Simulation summary

At the r²SCAN level, BiMgIrO6 (space group P-31c) shows a closest Ir–O contact distance of 1.93 Å, a closest Mg–O contact distance of 2.16 Å and a closest Bi–O contact distance of 2.18 Å.